| formula | space group | functional | result |
|---|---|---|---|
| CrCsP2Se5S2 | C2 | r²SCAN+rVV10 | average Cs Bader charge 0.84 e; average Cr Bader charge 1.31 e; average P Bader charge 0.84 e; average Se Bader charge -0.43 e; average S Bader charge -0.84 e |
| RhPtZn4 | C2/m | DFT-r2SCAN | average Rh Bader charge -0.62 e; average Pt Bader charge -0.99 e; average Zn Bader charge 0.40 e |
| Mg4GeSi | R-3m | DFT-r2SCAN | average Mg Bader charge 1.55 e; average Ge Bader charge -3.09 e; average Si Bader charge -3.13 e |
| Mg3AmP3 | P63/mmc | DFT-r2SCAN | average Am Bader charge 1.48 e; average Mg Bader charge 1.62 e; average P Bader charge -2.11 e |
| MoPaY2O8 | Cmmm | DFT-r2SCAN | average Y Bader charge 2.27 e; average Pa Bader charge 2.97 e; average Mo Bader charge 2.62 e; average O Bader charge -1.27 e |
| GaBa2TeSe5 | Cmc21 | r²SCAN+rVV10 | average Ba Bader charge 1.46 e; average Ga Bader charge 1.01 e; average Te Bader charge 0.66 e; average Se Bader charge -0.92 e |
| InRh4Mg5 | P4/mmm | DFT-r2SCAN | average Mg Bader charge 1.57 e; average Rh Bader charge -1.75 e; average In Bader charge -0.87 e |
| VCr5Rh6 | Immm | DFT-r2SCAN | average V Bader charge 1.21 e; average Cr Bader charge 0.80 e; average Rh Bader charge -0.87 e |
| C12H8N4O | Fdd2 | r²SCAN+rVV10 | average C Bader charge 0.28 e; average H Bader charge 0.08 e; average O Bader charge -0.36 e; average N Bader charge -0.91 e |
| Bi4Rh6Ba | P-6m2 | DFT-r2SCAN | average Ba Bader charge 1.20 e; average Rh Bader charge -0.40 e; average Bi Bader charge 0.30 e |
| Zr5BN4 | I4/m | DFT-r2SCAN | average Zr Bader charge 1.96 e; average B Bader charge -2.07 e; average N Bader charge -1.93 e |
| ZnAgF3 | Cmcm | DFT-r2SCAN | average Ag Bader charge 0.79 e; average Zn Bader charge 1.52 e; average F Bader charge -0.77 e |
| FeAgNaF6 | P42nm | r²SCAN+U | average Na Bader charge 0.91 e; average Ag Bader charge 1.30 e; average Fe Bader charge 2.15 e; average F Bader charge -0.73 e |
| Ba3Gd4O9 | R32 | DFT-r2SCAN | average Ba Bader charge 1.53 e; average Gd Bader charge 2.07 e; average O Bader charge -1.43 e |
| Gd2MoO6 | C2/c | DFT-r2SCAN | average Gd Bader charge 2.20 e; average Mo Bader charge 2.80 e; average O Bader charge -1.20 e |
| C13H15NO4S | P21 | r²SCAN+rVV10 | average C Bader charge 0.35 e; average H Bader charge 0.09 e; average O Bader charge -1.16 e; average N Bader charge -1.28 e; average S Bader charge 0.04 e |
| BaLa3In4 | Pmma | DFT-r2SCAN | average Ba Bader charge 1.05 e; average La Bader charge 1.17 e; average In Bader charge -1.14 e |
| Ga2PtNi3Y2 | P3m1 | DFT-r2SCAN | average Y Bader charge 1.72 e; average Ni Bader charge -0.68 e; average Pt Bader charge -1.53 e; average Ga Bader charge 0.06 e |
| InPbSe2Br | P21/m | r²SCAN+rVV10 | average Pb Bader charge 0.97 e; average In Bader charge 1.23 e; average Se Bader charge -0.81 e; average Br Bader charge -0.59 e |
| CaCo4O8 | C2/m | r²SCAN+U | average Ca Bader charge 1.67 e; average Co Bader charge 1.59 e; average O Bader charge -1.00 e |
| C6H14Cl2CuN6O4 | P21/c | r²SCAN+rVV10 | average Cu Bader charge 1.09 e; average C Bader charge 1.31 e; average O Bader charge -1.25 e; average N Bader charge -1.32 e; average H Bader charge 0.37 e; average Cl Bader charge -0.64 e |
| ScMn2Co9 | R-3m | DFT-r2SCAN | average Sc Bader charge 1.61 e; average Mn Bader charge 0.62 e; average Co Bader charge -0.32 e |
| FeMo2B2 | P4/mbm | DFT-r2SCAN | average Mo Bader charge 0.76 e; average Fe Bader charge 0.26 e; average B Bader charge -0.89 e |
| PuCdBa2S5 | Cmc21 | r²SCAN+rVV10 | average Ba Bader charge 1.49 e; average Cd Bader charge 0.86 e; average Pu Bader charge 1.95 e; average S Bader charge -1.16 e |